DFT results

When bond scission in SiH<sub>3</sub>Br* yielding SiH<sub>3</sub>* + Br* on Si-terminated HfSi(210) (axes chosen so that b < c < a) is calculated with r2SCAN+rVV10//rev-vdW-DF2 (remark: not checked against measurements), the ΔE<sub>rxn</sub> (species adsorbed separately) is -0.37 eV.
We ran RPBE//rev-vdW-DF2 on CpZrCl3(ads) + AlH<sub>2</sub>(ads) → CpZrCl2(ads) + AlH<sub>2</sub>Cl(ads) on Al-terminated D0_23 ZrAl<sub>3</sub>(110) (remark: this method puts whole depositions too far uphill) and found that its ΔE<sub>rxn</sub> (species adsorbed separately) is -0.85 eV.
We ran optB88-vdW//rev-vdW-DF2 on the reaction NiCp2* + H* → Ni(Cp)* + CpH* on Al-terminated Ni2Al3(10-11) (remark: this method puts whole depositions too far uphill) and found that its ΔE<sub>rxn</sub> (species adsorbed separately) is -2.99 eV.
When the reaction N<sub>2</sub>H<sub>4</sub>* + I* → NH<sub>2</sub>NH* + HI* on the Cu(111) surface is calculated with optB88-vdW//rev-vdW-DF2 (remark: not checked against measurements), the ΔE<sub>rxn</sub> (species adsorbed separately) is 1.66 eV.